1. Ag [No. 225], Pb_Ag at the (111) CTB: r2SCAN (VASP) net atomic charge of Pb from Bader analysis, site nearest the fault plane 0.2 e, closest lead–silver contact at the position nearest the plane of the fault 2.968 Å, off-site shift Δr(Pb) at the site closest to the fault 0.00 Å, QTAIM charge of Pb at a site remote from the fault 0.2 e, smallest lead–silver separation well away from the fault 2.968 Å, off-center displacement of Pb far from the fault 0.00 Å